According to r2SCAN meta-GGA, Pt2TiGe [Pnma] has a crystallographic density Dx of 13.26 g/cm3, a decomposition energy (negative if stable) of 179 meV atom⁻¹, a cohesive energy per atom of 5.67 eV/atom and a DOS(EF) of 0.49 per eV per atom.
At the r²SCAN+rVV10 level, La2SnSb [Cmcm] shows a crystallographic density Dx of 6.42 g/cm3, a decomposition energy (negative if stable) of 14 meV atom⁻¹, a cohesive energy per atom of 4.90 eV/atom and a DOS(EF) of 0.50 per eV per atom.
At the r2SCAN meta-GGA level, tetragonal V2Mn [I4/mmm] shows a crystallographic density Dx of 7.02 g/cm3, a decomposition energy (negative if stable) of 13 meV atom⁻¹, a cohesive energy per atom of 4.33 eV/atom and a DOS(EF) of 0.49 per eV per atom.
At the r2SCAN meta-GGA level, monoclinic ScRu3Au [Cm] shows a crystallographic density Dx of 11.79 g/cm3, a decomposition energy (negative if stable) of 348 meV atom⁻¹, a cohesive energy per atom of 5.31 eV/atom and a DOS(EF) of 0.96 per eV per atom.